Computed values

SevenNet-0 (machine-learned potential) run on monoclinic Ag1 Bi2 Br1 S3 (P2_1/m, monoclinic), -1.2% axial strain in the [100] direction finished: cell volume per atom = 25 A^3/atom
PBE run on tetragonal Fe2 La7 Pb1 (P4/mbm, tetragonal) finished: cell volume per atom = 30 A^3/atom